DFT results

Al3MoZr4 in P4/mmm
functional: r²SCAN
nearest neighbours (Zr–Mo): 2.90 Å
nearest neighbours (Zr–Al): 2.91 Å

Li3TiF8 in Cmcm
functional: r2SCAN shifted to the HSE06 gap
onset of direct absorption at 1 per μm: 4.11 eV
theoretical onset above band gap: 0.21 eV
onset of direct absorption at 10 per μm: 4.72 eV
direct absorption at 589 nm: 0.00 per μm
efficiency of an ideal solar cell 0.5 μm thick by direct absorption: 0.0 %

Co2Hf3Si3 in Cmcm
functional: r2SCAN + SOC
orbital moments (spins along c, Co): 0.049 μB
orbital moments (spins along a, Co): 0.053 μB

In3RhSc3Ge2 in P-62m
functional: r²SCAN
wavelength (dip in reflectance): 660 nm
reflectance (dip in reflectance): 48 %

Mn3RbSb5 in P6/mmm, Sb-121 Moessbauer spectrometry
functional: r2SCAN+rVV10
mean isomer shift against InSb: -1.47 mm/s

IrRhNb2 in P4/mmm
functional: r²SCAN
colour CIELAB (L*): 82
colour CIELAB (a*): -2
colour CIELAB (b*): -4
colour CIELAB (C*): 4

Rb2Sr2WO6 in C2/m
functional: HSE06
theoretical band gap: 4.7 eV

Al3Ir2Mg in Cmmm
functional: r²SCAN
permittivity at 633 nm (ε1): -4.0
permittivity at 633 nm (ε2): 4.2

Y4SrBaO8 in Pmc2_1
functional: r2SCAN + SOC
valence spin splitting: 0.00 meV
conduction spin splitting: 0.00 meV

C3H9AlCl2OSi in P21/c
functional: r2SCAN+rVV10
bulk over shear modulus: 2.00
longitudinal sound speed: 2.95 km/s
transverse sound speed: 1.62 km/s
mean sound speed: 1.80 km/s
Debye temperature: 230 K
minimum lattice thermal conductivity: 0.63 W/(m K)

Sn2ZnMgAs4 in I-4
functional: r2SCAN+rVV10
mean Bader basin volume (Mg): 7.1 Å³
mean Bader basin volume (Zn): 16.3 Å³
mean Bader basin volume (Sn): 24.8 Å³
mean Bader basin volume (As): 34.0 Å³

LaPdAs in P63/mmc
functional: r²SCAN
field gradient Vzz (La): -0.21 ×10²¹ V/m²
field gradient's asymmetry (La): 0.00
quadrupole coupling size (La): 1.04 MHz
highest NQR line (La): 0.223 MHz
field gradient Vzz (As): -8.33 ×10²¹ V/m²
field gradient's asymmetry (As): 0.00